Calculated properties

| Compound | Case | Functional | Remark | Result |
|---|---|---|---|---|
| clean TiN(100) | reaction Ru(EtCp)(dmpd) → Ru(EtCp)* + dmpd* (Ru(EtCp)(dmpd) = (2,4-dimethylpentadienyl)(ethylcyclopentadienyl)ruthenium) at a full inhibitor layer of bis(dimethylamino)dimethylsilane (bound by SiMe2(NMe2)2 → SiC4H12N* + C2H6N*; 1.1 per nm²), less one molecule per cell,, in-plane cell area 1.78 nm² | rev-vdW-DF2//r2SCAN+rVV10 | not checked against measurements; from a constrained structure, not a true saddle | transition-state energy (relative to the separated reactants) 1.52 eV; shift of the transition-state energy by the inhibitor (inhibited less uninhibited surface, each at its best site) 1.14 eV |
| bare W(110) | reaction Mo(NMe2)4 → C8H23MoN4* + H* (by C-H scission; Mo(NMe2)4 = tetrakis(dimethylamido)molybdenum) at a full inhibitor layer of aniline (bound by aniline → C6H6N* + ½ H2; 2.0 per nm²), 1.48 nm² cell | optB88-vdW//r2SCAN+rVV10 | not checked against measurements; an unconfirmed saddle | transition-state energy (relative to the separated reactants) -0.38 eV; activation barrier (from the adsorbed state) 0.69 eV; shift of the transition-state energy by the inhibitor (inhibited less uninhibited surface, each at its best site) 3.26 eV |
| bare molybdenum(110) | reaction Si(nPr)(OMe)3 → SiC5H13O2* + CH2O* + H* (in which further bonds part too; Si(nPr)(OMe)3 = trimethoxy(propyl)silane), in-plane cell area 1.12 nm² | r2SCAN+rVV10 | this method missed its lab check on barriers | transition-state energy (relative to the separated reactants) -1.59 eV; largest barrier from a minimum on the path itself 0.57 eV |
| a-SiN:H with 20 at.% H (Si44N62H26 model) | reaction Si-H + H2 → Si-H + H2 of one molecule with one Si-H bond, H bound to 1 Si is displaced from Si with 1 H and 3 N ligands, at a single representative 1.47 Å bond | r2SCAN on r2SCAN+rVV10 geometries | barely checked against measurements; the glass is a bond-switching model; other bonds change too; probably about 0.2 eV too low, to judge by coupled cluster on molecules | transition-state energy (relative to the free gas and the empty glass) 2.74 eV; activation barrier (from the molecule's lowest state beside the bond) 2.67 eV |
| β-Si3N4(0001) surface with OH and NH densities of 6.0 and 6.0 nm⁻², respectively | reaction O-H* + HfI4 → O-HfI3* + HI, in-plane cell area 1.50 nm² | optB88-vdW//r2SCAN+rVV10 | r2SCAN+rVV10 missed its lab check on barriers; a lower path may exist; the slab has a lower form | transition-state energy (relative to the separated reactants) -0.01 eV |
| amorphous HfO2 with 6.7 OH per nm² | reaction Hf(NMe2)4 → HfC8H24N4(H)* (in which the surface's O-H bond parts, with what it took from the surface in brackets; Hf(NMe2)4 = tetrakis(dimethylamido)hafnium) at a full inhibitor layer of hexanethiol (bound by HexSH + OH* → C6H13S* + H2O; 4.2 per nm²), 1.19 nm² cell | rev-vdW-DF2//r2SCAN+rVV10 | not checked against measurements; one patch of a glass that a learned potential made | transition-state energy (relative to the separated reactants) 1.44 eV; activation barrier (from the adsorbed state) 2.07 eV; shift of the transition-state energy by the inhibitor (inhibited less uninhibited surface, each at its best site) 3.31 eV |
| amorphous SiO2 with 4.1 OH per nm² | reaction O-[C4H12NSi]* + HfCl4 → O-HfCl3* + [C4H12NSi]Cl at a full inhibitor layer of bis(dimethylamino)dimethylsilane (bound by SiMe2(NMe2)2 + H* → SiC4H12N* + C2H7N; 2.1 per nm²), less one molecule per cell,, 1.45 nm² cell | r2SCAN+rVV10 | not checked against measurements; one patch of a glass that a learned potential made; the reference layer relaxed to a lower form; the slab has a lower form | transition-state energy (relative to the separated reactants) 0.68 eV; activation barrier (from the adsorbed state) 1.84 eV; reaction energy (from the separated reactants to the adsorbed products) -0.24 eV; reaction energy (from the separated reactants to the separated products) 0.00 eV |
| bare copper(111) | reaction Ta(NMe2)5 → Ta(NMe2)4* + NMe2* (Ta(NMe2)5 = pentakis(dimethylamido)tantalum) at a full inhibitor layer of acetylacetone (enol) (bound by Hacac → C5H7O2* + ½ H2; 2.7 per nm²), in-plane cell area 1.48 nm² | optB88-vdW//r2SCAN+rVV10 | not checked against measurements; an unconfirmed saddle; the inhibitors move aside, over an unknown barrier | transition-state energy (relative to the separated reactants) 1.28 eV; activation barrier (from the adsorbed state) 2.16 eV; shift of the transition-state energy by the inhibitor (inhibited less uninhibited surface, each at its best site) 1.21 eV |
| amorphous Al2O3 with 7.2 OH/nm² | reaction [C2F3O2]* + Mo(CO)6 → [C2F3O2]Mo(CO)5* + CO at a full inhibitor layer of CF3COOH (bound by CF3COOH + OH* → C2O2F3* + H2O; 3.6 per nm²), less one molecule per cell,, in-plane cell area 1.11 nm² | r2SCAN+rVV10 | not checked against measurements; one patch of a glass that a learned potential made; the slab has a lower form | transition-state energy (relative to the separated reactants) 0.51 eV; activation barrier (from the adsorbed state) 1.57 eV; reaction energy (from the separated reactants to the adsorbed products) 0.38 eV; reaction energy (from the separated reactants to the separated products) 0.61 eV |
| bare ruthenium(0001) | reaction Hf(NMe2)4 → Hf(NMe2)3* + NMe2* (Hf(NMe2)4 = tetrakis(dimethylamido)hafnium) at a full inhibitor layer of acetylacetone (enol) (bound by Hacac → C5H7O2* + ½ H2; 2.5 per nm²), less one molecule per cell,, in-plane cell area 1.57 nm² | r2SCAN+rVV10 | not checked against measurements; from a constrained structure, not a true saddle; the inhibitors move aside, over an unknown barrier | transition-state energy (relative to the separated reactants) 0.55 eV; activation barrier (from the adsorbed state) 1.61 eV; shift of the transition-state energy by the inhibitor (inhibited less uninhibited surface, each at its best site) 3.75 eV |
| amorphous Ta2O5 with 4.7 OH/nm² | reaction [C4H9S]* + MoO2Cl2 → Cl* + [C4H9S]MoO2Cl at a full inhibitor layer of butanethiol (bound by BuSH + OH* → C4H9S* + H2O; 3.1 per nm²), less one molecule per cell,, in-plane cell area 1.27 nm² | optB88-vdW//r2SCAN+rVV10 | not checked against measurements; one patch of a glass that a learned potential made; the slab has a lower form | transition-state energy (relative to the separated reactants) -0.71 eV; activation barrier (from the adsorbed state) 0.28 eV; reaction energy (from the separated reactants to the adsorbed products) -1.16 eV; reaction energy (from the separated reactants to the separated products) 0.08 eV |
| amorphous porous organosilicate (SiCOH) with a 2:3 molar ratio of methyl groups to silicon (Si27C18O45H54 structural model) | reaction Si-O + H2 → Si-H + H-O of one molecule with one Si-O bond, for one representative 1.63 Å Si–O bond, attacked Si coordinated by 3 O and 1 C, leaving O by 2 Si, Si–O–Si angle 133° | r2SCAN on r2SCAN+rVV10 geometries | barely checked against measurements; the glass is a bond-switching model; probably about 0.2 eV too low, to judge by coupled cluster on molecules | transition-state energy (relative to the free gas and the empty glass) 2.80 eV; activation barrier (from the molecule's lowest state beside the bond) 2.81 eV |
| a-SiCN:H (21 at.% H, Si46N32C26H28) | reaction Si-C + H2O → Si-OH + H-C of one molecule with one Si-C bond, for cleavage of one typical 2.08 Å bond between the Si under attack (bound to 1 H, 1 N, 2 C) and the departing C (bound to 1 H, 3 Si, at 93°, 120° and 138° to that bond) | PBE0-D3(BJ) on r2SCAN+rVV10 geometries | barely checked against measurements; the glass is a bond-switching model; this glass's gap and easiest reactions may be those of defects; probably about 0.2 eV too low, to judge by coupled cluster on molecules | transition-state energy (relative to the free gas and the empty glass) 1.28 eV; activation barrier (from the molecule's lowest state beside the bond) 1.13 eV |
| amorphous MoO3 with 4.1 OH per nm² (a model of molybdenum's native oxide) | reaction O-H* + Mo(NtBu)2(NMe2)2 → O-Mo(NtBu)(NHtBu)(NMe2)2* (Mo(NtBu)2(NMe2)2 = bis(tert-butylimido)bis(dimethylamido)molybdenum), 1.46 nm² cell | r2SCAN+rVV10 | this method missed its lab check on barriers; a lower path may exist; one patch of a glass that a learned potential made | transition-state energy (relative to the separated reactants) -1.34 eV |